DFT results

Measurements on Ag (Fm-3m) find a mean surface energy of 1.13 J/m² (solid-vapor interface). At the DFT-r2SCAN level, the (0001) surface of Ag (space group R-3m) (4.7 Å film) shows a surface energy of 0.90 J/m2.
At the DFT-PBE level, the (11-20) surface of Ga2PSb (space group P3m1) (8.3 Å film) shows a surface energy of 0.34 J/m2.
According to PBE0@PBE, a neutral silicon antisite on the carbon site (Si_C) (next to 1 Hf and 3 Si) in HfSiC2 (space group No. 186) (32-atom simulation cell) has a calculated widest gap near the Fermi level of 1.999 eV and a calculated gap between filled and empty levels of 1.999 eV.
According to DFT-PBE, Rb3AgCr2O8 (space group No. 164) has a highest zone-centre vibration of the computed cell of 950.0 cm⁻¹.
According to DFT (LDA), In2Ga6Te2SbSe5 (space group No. 6) (near pair) has a calculated gap between filled and empty levels of 0.000 eV.
According to DFT-PBE, zirconium replacing strontium (Zr_Sr) in SrCd (space group No. 221) (doped with 12.5% zirconium) has a density of states within about 0.4 eV of the Fermi level of 0.754 states/eV per atom.
At the DFT-PBEsol level, a sheet of SnPbGe6S3Se5 (remark: doubtful: it includes the strain energy of another functional's geometry) shows an energy of mixing from Sn2Ge6S3Se5 and Pb2Ge6S3Se5 as such sheets of -0.283 meV/atom.
At the SevenNet-0 (machine-learned potential) level, Cd3F2Br3Cl (space group No. 42) (remark: doubtful: the cell and its end members may not have kept one structure) shows an energy of mixing from Cd3F2Br4 and Cd3F2Cl4 in the I4/mmm structure of 0.089 meV/atom.
According to DFT-PBE, GaSb (space group No. 119) has a volume of 24.1 Å³/atom.
According to DFT-PBE, the (11-20) surface of CaZn2As2 (space group P-3m1) (8.4 Å film) has an electron affinity of 3.28 eV.
According to DFT-PBE, MnNiTi2O6 (space group No. 146) has a largest spin moment on one atom of 3.838 μB.
According to PBE+D3(BJ), a sheet of GaTaTe4 (space group No. 10) (2L) has a cleavage energy of 0.55 J/m2.
At the MACE-MPA-0 (machine-learned potential) level, RuNiSi2 (space group No. 4) shows a shear modulus (Hill average) of 85.29 GPa, a Young's modulus (Hill average) of 223.9 GPa, a Poisson's ratio (Hill average) of 0.312, a longitudinal speed of sound in a polycrystal of 6.517 km/s, a transverse speed of sound in a polycrystal of 3.403 km/s and an elastic Debye temperature of 492.8 K.
According to DFT-r2SCAN, the (101) surface plane of BaSrCl4 (space group No. 123) (4.1 Å slab) has an electron affinity of 1.58 eV.
According to DFT (LDA), the (11-20) surface of akimotoite (MgSiO3) (space group R-3) (7.1 Å film) has an electron affinity of 3.37 eV.
According to DFT-PBE, Mn3CuAu2Sn2 (space group Amm2) has a density of states within about 0.4 eV of the Fermi level of 0.709 states/eV per atom, a spin polarisation near the Fermi level of -29.71 % and a largest spin moment on one atom of 3.218 μB.
According to DFT-r2SCAN, the (11-20) surface of MgZnO2 (space group R3m) (8.2 Å film) has an electron affinity of 3.42 eV.
According to MACE-MPA-0 (machine-learned potential), the (100) surface plane of In2Ga3As5 (space group No. 44) (8.4 Å slab) has a surface energy of 0.48 J/m2.
According to DFT-PBEsol, a neutral sulfur antisite on the platinum site (S_Pt) in PtS (space group No. 131) (biaxially strained by -1% in the (001) plane, cell of 32 atoms) has a mean outward shift of the defect site's first shell of neighbours of 0.033 Å and a largest shift of a host atom of 0.052 Å.
According to DFT-PBEsol, PdNi2Si6 (space group Fmmm) has a density of states within about 0.4 eV of the Fermi level of 0.304 states/eV per atom.
At the DFT-HSE06 level, BeCdZn2S4 (space group No. 156) shows a calculated widest gap near the Fermi level of 2.988 eV and a calculated gap between filled and empty levels of 2.988 eV.
According to WC, the (110) surface plane of L10 FeNi (8.7 Å slab) has a net moment of 1.68 μB/atom.
At the DFT-PBE level, the (010) surface of Pb6SeS5 (space group C2/m) (19.2 Å film) shows a surface energy of 0.37 J/m2.
According to DFT (LDA), Heusler Ru2FeSn has a calculated band gap of 0.00 eV.
According to HSE06@PBE, a sheet of MoSeTe (space group No. 164) (2L) has an electron affinity of 3.22 eV.
According to revTPSS, the (001) surface plane of Pb3SSe2 (space group No. 71) (19.2 Å slab) (remark: doubtful: it includes the strain energy of another functional's geometry) has a surface energy of 0.40 J/m2.
According to DFT-PBEsol, Ga3B3As2N4 (space group No. 8) has a density of 5.577 g/cm³, a mean distance to the nearest neighbour of 1.766 Å, a lattice constant a of 5.385 Å, a lattice constant b of 9.494 Å, a lattice constant c of 5.213 Å and a β of the conventional cell of 90.80 °.
According to HSE06@PBE, the (010) surface plane of Al6As5P (space group No. 8) (6.0 Å slab) has a calculated band gap of 1.03 eV.
According to DFT-PBE, the neutral zinc vacancy (V_Zn) (next to 3 S and 1 Se) in MgZnSSe (space group No. 156) (48-atom simulation cell) has a calculated widest gap near the Fermi level of 1.821 eV and a calculated gap between filled and empty levels of 0.000 eV.
At the MS2 level, PbGe (space group No. 216) shows a density of states within about 0.4 eV of the Fermi level of 0.168 states/eV per atom.
At the MACE-MPA-0+D3(BJ) (machine-learned potential) level, a sheet of beta-PbO (space group Pbcm) (4 layers) shows a cleavage energy of 0.48 J/m2.
At the DFT-r2SCAN level, InGa3PAs2Sb (space group No. 25) (remark: doubtful: it includes the strain energy of another functional's geometry) shows an energy of formation of -0.37 eV/atom.